DFT results

Rh2SrAs2 (space group #154) | r²SCAN | average volume per atom 20.5 Å³ per atom
Tl4CsCl5 (space group #87) | GGA-PBE | total magnetic moment per atom 0.00 Bohr magnetons per atom
Li4CoF7 (space group F-43m) | r2SCAN+U | E_form -2.81 eV atom⁻¹
Mn6Ca2SrN6 (space group #148) | r2SCAN+rVV10 | E_form -0.76 eV atom⁻¹
ZrCl2 (space group Pnma) | HSE | calculated smallest direct band-gap energy E_g,dir 1.03 eV
PdMg2Sb (space group #225) | r2SCAN+rVV10 | width of the central 80% of the occupied Pd d states 2.41 eV
RuVO4 (space group I41md) | r²SCAN | E_form -1.90 eV atom⁻¹
potassium triiodide (space group #12) | GGA-PBE | average volume per atom 68.1 Å³ per atom